Computed values

* pre-fluorinated monoclinic HfO2(-111) (rearranged, F-bearing) that has lost 1.5 O/nm² and gained 2 F in place of each lost atom, 1.31 nm² cell: r²SCAN+rVV10 (remark: a rebuilt layer, which a real surface needn't reach) modification-induced vacuum level shift, measured against the potential deep inside the slab 0.23 eV
* low-density amorphous structure of InGaZnO4 at 4.75 grams per cubic centimetre, O atom (bonded to 1 In and 2 Zn; 3.43 Å from the defect) at an O vacancy (charge 0; the missing O was bonded to 2 In and 1 Zn; nearest metals In at 2.1 Å, In at 2.2 Å, Zn at 2.5 Å, Zn at 2.8 Å and Zn at 3.6 Å): HSE06 on r²SCAN geometries (remark: such values missed their lab check; a learned potential made the glass) C_Q(¹⁷O) 5.64 MHz
* monoclinic Ga2O3, Si_Ga–O_i pair, charge 0, spin 1/2, on the Ga site with 4 O at a mean 1.84 Å, about C1 symmetry, nucleus: O with 1 Si at 1.70 Å, part of the defect and with the most spin: PBEsol on HSE06 geometries (remark: this charge is never the stable one) isotropic part of the ¹⁷O hyperfine tensor -24.8 MHz, ¹⁷O anisotropic HFCC A_aniso (A∥ = A_iso + 2A_aniso) -96.1 MHz, nuclear quadrupole coupling constant of ¹⁷O -7.02 MHz, net spin within the atom's Voronoi cell 0.571 electrons
* pristine (110) facet of Mo, ordered monolayer of the phosphonic acid C6H6F9O3P (R-PO(OH)2 → RPO3H* + ½ H2, R = 1H,1H,2H,2H-perfluorohexyl): optB88-vdW on rev-vdW-DF2 geometries (remark: not checked against measurements; a small difference, which magnifies errors) incremental reaction energy per added molecule (2.38 → 2.86 nm⁻², negative if exothermic) -3.4 eV, incremental reaction energy per added molecule (2.86 → 3.58 nm⁻², negative if exothermic) -3.6 eV
* Au adatom on free-standing monolayer 2H-WSe2: rev-vdW-DF2 (remark: its spin or shape changed in this method; not checked against measurements) ΔHf(q = 0) vs fcc Au 2.50 eV
* OH⁺ formation by elimination of neutral WCl from gas-phase WCl(OH)⁺: ωB97M-V//ωB97X-D3(BJ) (remark: not checked against measurements) dissociation energy at 0 K 10.54 eV
* Si(111), with one H on each top Si atom, after adsorbing 5.2 HF per nm², reaction HF(g) → HF(surface, split or whole), 1.15 nm² cell: RPBE//r²SCAN+rVV10 (remark: r2SCAN+rVV10 missed its lab check on metals; a rebuilt layer, which a real surface needn't reach) ΔEr averaged over coverage from 0 to this value -0.74 eV, avg. reaction energy, initial coverage 3.5 nm⁻², final coverage as stated -0.63 eV
* ZrCl4 adsorbed on bare Al(111), coverage 0.91 per nm², intact: r²SCAN+rVV10 (remark: some Bader basins are ill defined) total Bader charge summed over the adsorbate atoms, net of nuclear charge -1.01 e
* Si(NH2)2(OH)-NH2 (silicon nitride cluster model) + H2O at the first intermediate of H3PO4-assisted Si-N cleavage in aqueous solution, 3 further explicit waters, etchant at 1 mol/L, associative path; at this point: adduct: B3LYP-D4/C-PCM r(Si–N_leaving) 1.965 Å
* α-cristobalite SiO2(101) with 4.9 single silanols per nm², surface O atom (bonded to H and Si, and to In of the adsorbate; 0.1 Å above the adsorbate-free surface's top heavy atom) beside the adsorbed product of the step In-O-H* + Hf(NMe2)4 → In-O-Hf(NMe2)3* + HNMe2 (earlier: InMe3 binds at O-H and loses Me as CH4, then H2O replaces the grafted group's Me with OH, releasing CH4 (twice)), coverage 0.61 per nm²: r²SCAN ΔSCF on r²SCAN+rVV10 geometries (remark: its lab check passed, but had no case like this; the product may have lower forms) EB(O 1s) (adsorbate-free surface E_vac = 0, calibrated to one experimental line) 539.13 eV, ΔEB(O 1s) relative to the substrate line 1.16 eV, O 1s initial-state shift vs. the substrate line 1.09 eV, O 1s final-state shift vs. the substrate line 0.07 eV
* amorphous In-Ga-Zn oxide (In:Ga:Zn = 2:3:1), O atom (bonded to 3 In and 1 Zn at 2.00 to 2.23 Å), defect-free, quenched sample 1: LAK on r²SCAN geometries (remark: such values missed their lab check; a learned potential made the glass) C_Q(¹⁷O) 2.25 MHz
* the reaction Ti(NH2)F3* + H* → Ti(NH2)F2* + HF* on N/Ti-terminated TiN(100): harmonic transition-state theory on rev-vdW-DF2 (remark: this method missed its lab check on barriers; freeing the products takes more than this barrier; a reactant or product has no intact minimum) log₁₀(k1/s⁻¹), forward step, per site with θ = 1 for each adsorbed reactant, T = 200 °C -10.2, log₁₀(k1/s⁻¹), forward step, per site with θ = 1 for each adsorbed reactant, T = 300 °C -6.0, log₁₀(k1/s⁻¹), forward step, per site with θ = 1 for each adsorbed reactant, T = 400 °C -3.0
* hydroxylated monoclinic ZrO2 (-111) surface with a bridging OH density of 4.5 nm⁻², reaction O-H* + MoOCl4 → O-MoOCl3* + HCl, 1.33 nm² cell: r²SCAN+rVV10 d_Mo-O (new bond, product state) 2.04 Å
* gaseous SiH2(OEt)2, name: diethoxysilane: ωB97M-V without VV10//ωB97X-D3(BJ) electric dipole moment 1.25 D
* Ru (P6_3/mmc), freestanding 1.07 nm (0001) film, 5 atomic layers, with 7.9 N atoms/nm² adsorbed in an ordered layer on the top face, 300 K, current along [1-100]: r2SCAN (remark: not checked against measurements) Sharvin conductance per unit width with EF shifted by -0.2 eV 17.4 G₀/nm, Sharvin conductance per unit width with EF shifted by -0.1 eV 17.9 G₀/nm, Sharvin conductance per unit width with EF shifted by +0.1 eV 18.4 G₀/nm, Sharvin conductance per unit width with EF shifted by +0.2 eV 18.9 G₀/nm
* O on N's site in a stack of monoclinic ZrO2(010) between TiN(001) electrodes, in the electrode's outer plane at interface 1, at a site bonded to 5 Ti, 9.2×10¹³ per cm²: PBEsol (remark: one site in one model) Q_Bader(O) -1.34 e
* P substituting for one Ir atom at a depth of 3.8 Å in Ir(100): BEEF-vdW on rescaled rev-vdW-DF2 geometries (remark: the same calculation in rev-vdW-DF2 missed its lab check on pure metals; the real surface reconstructs, unlike this one) formation energy of substitutional P at the Ir site relative to PH3(g) − 3/2 H2(g) and Ir(s) 1.22 eV
* Si0.5Ge0.5(100)-(2×1), with one H on each dimer atom, etch step (*Ge)2(*SiH)GeH + HF(g) → (*Ge)(*SiH)GeHF + *GeH (HF breaking the Ge-Ge back bond), 1.22 nm² cell: r²SCAN+rVV10 (remark: this method missed its lab check on barriers; one random arrangement of the alloy) intrinsic activation energy (relative to the adsorbed reactant) 1.70 eV, relative energy of the transition state, with the separated reactants as zero 1.47 eV, backward reaction barrier 1.17 eV, overall activation energy, taken as the largest climb from any state to a later one 1.70 eV
* clean Cu(111) versus hydroxylated monoclinic ZrO2(-111) with bridging OH at 4.5 per nm², initial uptake of HfCl4 after the inhibitor bis(dimethylamino)dimethylsilane (100 Pa; a layer with a one-molecule gap in each cell wherever it stays), precursor at 10 Pa: transition-state theory on r²SCAN+rVV10 (no better than guessing on published processes) (remark: this method missed its lab check on sticking probabilities; first steps on ideal surfaces, not a film's selectivity; the limits are for a further step that takes 1 s or no time; this approach missed its lab check on selectivity; uptake on ZrO2 may be too high) minimum log10 ratio of the uptake rate on Cu(111) to that on ZrO2 at 150 °C -3.0, minimum log10 ratio of the uptake rate on Cu(111) to that on ZrO2 at 250 °C -5.5, upper bound on log10 of the uptake-rate ratio, Cu(111) to ZrO2, at 150 °C 0.0, upper bound on log10 of the uptake-rate ratio, Cu(111) to ZrO2, at 250 °C 0.0
* reaction Ni(CH2CCH2)(Cp)* → Ni(Cp)* + CH2CCH2* on Ni-terminated δ-Ni2Si(100) (axes b < a < c): harmonic transition-state theory on rev-vdW-DF2 (remark: this method missed its lab check on barriers) log10 of the rate constant of the forward reaction in s⁻¹ at 200 °C 9.4, log10 of the rate constant of the forward reaction in s⁻¹ at 300 °C 10.0, log10 of the rate constant of the forward reaction in s⁻¹ at 400 °C 10.4, log10 of the reverse reaction rate per site in s⁻¹ at unit coverages and 300 °C 9.0
* Sn-doped monoclinic Hf0.5Zr0.5O2 (P21/c) with 6.25% of cation sites substituted, stress-free, one quasi-random Hf15Zr15Sn2O64 cell: r2SCAN (remark: not checked against measurements) shortest pseudocubic lattice parameter 5.133 Å, second-longest pseudocubic lattice parameter 5.192 Å, longest edge of the pseudocubic cell 5.323 Å
* the bcc W(110) / 7 B atoms per nm² / bcc W(110) junction, listed from the bottom up, close-packed rows parallel: RPBE (remark: the same calculation in r2SCAN missed its lab check; an idealized interface; the parted faces rebuild) W_sep at the weakest cut 5.42 J/m2
* rhombohedral LaAlO3, N_O, in its lowest form at each charge: HSE06 (remark: rough, as the host's stress is far from linear; the supercell may bias an open shell's anisotropy; not checked against measurements) lowest eigenvalue of the elastic dipole tensor in charge state 0 (positive for lattice expansion) -0.3 eV, median of the three elastic dipole tensor eigenvalues for the defect with charge 0 (positive when the crystal tends to expand) 3.8 eV, largest eigenvalue of the defect force-dipole tensor at charge 0 (positive when the defect expands the lattice) 5.8 eV
* titanium-doped Hf0.5Zr0.5O2 in the polar Pca2_1 phase, Ti on 3.12% of cation sites, stress-free, one quasi-random Zr16Hf15TiO64 cell: HSE06 (remark: not checked against measurements) calculated E_gap (counting any defect levels) 4.80 eV
* Al3Li (Pm-3m), migration of a lattice Li atom into a neighboring V_Li site, 4 Å jump with fractional vector 1, 0, 0: r²SCAN + a wind-force scattering model (remark: this method missed its lab check; the calculated sign isn't robust) wind effective valence times resistivity, K, with the current parallel to the atomic jump (negative sign for a wind force along the electron flow) -15 μΩ-cm
* gaseous CoF(CO)3, name: tricarbonylfluorocobalt: PBE0-D3(BJ)//ωB97X-D3(BJ) (remark: not checked against measurements) E(neutral) − E(anion) at the anion's equilibrium geometry 2.19 eV
* the reaction SiCl3CH3* → CH3* + SiCl3* on Si-terminated PtSi(011) (axes b < a < c): harmonic transition-state theory on RPBE//rev-vdW-DF2 log10 of the reverse reaction rate per site in s⁻¹ at unit coverages and 300 °C -13.5, log10 of the fraction of gas-phase collisions with the surface that lead to reaction at 300 °C -22.5
* the gas-phase dissociative ionization e⁻ + CHClI2 → CHClI + I⁺ + 2 e⁻: PBE0-D3(BJ)//ωB97X-D3(BJ) thermochemical threshold Eth(0 K) 12.19 eV
* lone ruthenium (Ru) atom on free-standing pristine monolayer 1H-WSe2, lattice stretched 2% in both in-plane directions, at its deepest site: r²SCAN+rVV10 distance from the sheet's mid-plane 1.29 Å, Bader charge on the Ru atom -0.06 e, Hirshfeld moment on Ru 0.00 μB, total spin moment M_tot 0 μB, nearest-neighbour Ru–W distance 2.19 Å, nearest-neighbour Ru–Se distance 2.36 Å
* unsupported (001) nanosheet of 6 cation layers taken from the θ polymorph of Al2O3 (C2/m), indexed on a 11.8 × 2.9 × 5.6 Å cell, 2×1 cell, with 1 H2O taken up on each face per 34 Å² cell: one-shot HSE06 on r²SCAN+rVV10 orbitals and geometries (remark: not checked against measurements; sensitive to the arrangement of H; the k-mesh can miss a band edge) ionization energy averaged over both surfaces 7.39 eV, E_vac − E_CBM averaged over both faces 1.94 eV, calculated E_gap (counting any surface states) 5.46 eV
* acetic acid adsorbed on bare Ni(111), coverage 1.20 per nm², intact: rev-vdW-DF2 min. d(O–Ni), adsorbate O to surface Ni 1.98 Å
* NbP (I41md): r²SCAN+rVV10//rev-vdW-DF2 (remark: not checked against measurements) formation enthalpy at 298 K including harmonic vibrational contributions, with solid Nb and black phosphorus as reference states -1.124 eV atom⁻¹